Relaxed structures from a DFT study of the gas-phase protolysis TiCp(OH)2Cl + H2O → TiCp(OH)3 + HCl

They can include metastable forms and fragments. Learned potentials proposed many of the starting structures.

A free molecule (5 C, 1 Cl, 7 H, 2 O and 1 Ti atoms, singlet), relaxed in ωB97X-D3(BJ):
16
pbc="F F F"
Ti -0.693 0.206 0.634
C 1.291 -0.899 0.031
H 1.634 -1.697 0.688
C 0.376 -1.039 -1.04
H -0.078 -1.972 -1.372
C 0.127 0.253 -1.577
H -0.56 0.491 -2.389
C 0.876 1.187 -0.826
H 0.863 2.268 -0.954
C 1.589 0.476 0.174
H 2.211 0.919 0.953
Cl -1.199 2.326 1.208
O -0.36 -0.597 2.233
H -1.13 -0.656 2.816
O -2.277 -0.45 0.109
H -2.67 -0.816 -0.686

The reactants' complex (5 C, 1 Cl, 9 H, 3 O and 1 Ti atoms, singlet), relaxed in ωB97X-D3(BJ):
19
pbc="F F F"
Ti -0.078 0.177 0.287
C 1.618 -1.032 -0.794
H 2.177 -1.742 -0.187
C 0.4 -1.293 -1.466
H -0.119 -2.251 -1.495
C -0.043 -0.08 -2.062
H -0.961 0.058 -2.634
C 0.884 0.931 -1.732
H 0.803 1.986 -1.987
C 1.907 0.344 -0.937
H 2.739 0.876 -0.476
Cl -0.065 2.352 0.934
O 0.553 -0.699 1.72
H -0.078 -0.556 2.461
O -1.861 -0.197 0.266
H -2.475 -0.434 -0.432
O -1.707 0.257 3.132
H -1.489 1.199 3.088
H -2.206 0.102 2.313
